Computed values

ordered ZnSe0.5Te0.5 (Pmm2, No. 25); HSE06; calculated widest gap near the Fermi level: 1.740 eV; calculated gap between filled and empty levels: 1.740 eV; vs experimental value: ZnSe0.5Te0.5 (alloy, F-43m): band gap = 2.3 eV
CrMo4V4 (I4/mmm, No. 139); PBEsol; lowest optical phonon at the zone centre (negative if imaginary): 156.1 cm⁻¹
V7Ti (R-3m, No. 166), Va_V^0 defect (next to 1 Ti and 7 V), in the titanium-rich limit, using a cell of 32 atoms; SevenNet-0 (machine-learned potential); defect formation energy: 2.04 eV
EuBrI (Pnma); rev-vdW-DF2+U; largest spin moment on one atom: 6.754 μB
yttrium dicarbide (YC2) (C2/m, No. 12); PBEsol; density of states within about 0.4 eV of the Fermi level: 0.137 states/eV per atom
Li2Ga2Se3S (C2); HSE06; median energy of the optical transitions: 7.024 eV; energy of mixing from LiGaS2 and LiGaSe2 in the I-42d structure: 3.321 meV/atom
Cu3La (P6_3/mmc, No. 194); PBEsol; volume: 18.1 Å³/atom
Hf2ZrCoCu2Al3 (Amm2), (110) surface, 5.6 Å film; HSE06; calculated band gap: 0.00 eV
InZnZr2(100) (I4/mmm, No. 139), film thickness 6.5 Å; PET-OMat-S (machine-learned potential); surface energy: 1.29 J/m2
HgGaTeI, Cd substituting for Ga in a sheet, 1 in 9; r2SCAN+rVV10 (remark: doubtful); ionization energy: 5.49 eV
Cu2AgRu (P3m1, No. 156); BEEF-vdW (remark: doubtful: it includes the strain energy of another functional's geometry); energy of formation: 0.31 eV/atom
PtNbSi(001) (Pnma, No. 62), film thickness 7.4 Å; r2SCAN+rVV10 (remark: doubtful: it includes the strain energy of another functional's geometry); surface energy: 2.60 J/m2